Calculated properties

compound & space group & system & functional & remark & result & experiment \\
\hline
In$_2$Si$_2$O$_7$ & C2/m & Ta atom occupying an In lattice site (Ta$_{In}$), 1 in 6 & evGW@r²SCAN & doubtful & theoretical widest DOS gap near the Fermi level E$_F$ 3.359 eV & - \\
In$_2$Al$_2$BAs$_5$ & Cm & - & PET-OMat-S+D3(BJ) (machine-learned potential) & - & formation enthalpy -0.1 eV per atom & - \\
Rb & I4/mmm & (001) face, 21.3 Å film & DFT-PBEsol & - & surface energy σ 0.1 J/m2 & - \\
Sr2Ag2ZrS5 & C2/m & (010) surface, 7.7 Å film & DFT-HSE06 & - & mean nearest-neighbor separation 2.524 Å; distance between the top and bottom atomic planes of the slab 6.728 Å; shortest nearest-neighbor distance 2.366 Å & - \\
quaternary Heusler MnRhCoSn & - & (110) face, 4.3 Å film & DFT-PBEsol & - & magnetic moment per atom 1.2 Bohr magnetons per atom & - \\
AgInSO & P2/m & - & DFT-PBEsol & doubtful: the cell's symmetry or starting geometry may have kept it from a lower structure & theoretical band-gap energy 0.0 eV & - \\
NiAs-type BaO & - & (10$\bar{1}$0) face, 16.2 Å film & mBEEF & - & ionisation energy 2.0 eV & BaO (Fm-3m): ionisation energy = 5 eV (photoemission threshold) \\
ordered Cd$_{0.75}$Hg$_{0.25}$Se & Pm & Au atom occupying a Cd lattice site (Au$_{Cd}$) (site 1 of 3), 1 in 12 & DFT (LDA) & doubtful & total magnetization of the cell 0.040 Bohr magnetons; highest spin moment of any atom 0.008 Bohr magnetons & - \\